| formula | symmetry | system | theory | remark | result |
|---|---|---|---|---|---|
| AcCd₂BiO₆ | R3, no. 146 | - | MACE-MPA-0 (machine-learned potential) | - | lowest optical phonon frequency at Γ (imaginary shown as negative) 79.45 1/cm |
| MoTlOF2 | Imma | C2/m order | BLYP | doubtful: it includes the strain energy of another functional's geometry | configurational energy (P4/mmm ordering taken as zero) -49.23 meV/atom |
| YGa₂AlN₄ | I-4, no. 82 | - | SevenNet-l3i5 (machine-learned potential) | - | elastic constant C44 83.44 GPa; Poisson's ratio (Voigt–Reuss–Hill average) 0.333; speed of sound (longitudinal, polycrystalline) 6.720 km s⁻¹; polycrystalline transverse sound velocity 3.359 km s⁻¹; θD from elastic constants 476.9 K |
| InSbS₂ | R3m, no. 160 | under biaxial strain of +1.5% in the (0001) plane, other dimensions fixed | HSE06 | - | effective mass of electrons 0.82 m_e |
| SiGe | I-4, no. 82 | using the SiSn cell parameters | PBEsol | - | G_Hill 38.95 GPa; Hill Young's modulus EH 75.54 GPa; elastic constant C11 72.67 GPa; elastic constant C12 -1.87 GPa; elastic constant C13 0.57 GPa; elastic constant C33 69.76 GPa |
| Mg₂LaBiO₆ | R3, no. 146 | - | MS0 | - | E_form -2.4 eV/atom |
| CaWSe₄ | P2/c, no. 13 | - | PBEsol | - | volume 24 A^3/atom |
| Ti₃NbFe₂ | P4/mmm, no. 123 | - | PBEsol | - | electronic DOS in a window of about ±0.2 eV centered on the Fermi energy 0.657 states/eV per atom; G_Hill 69.23 GPa; Hill Young's modulus EH 184.2 GPa; elastic constant C11 338.7 GPa; elastic constant C12 99.88 GPa; elastic constant C13 128.5 GPa |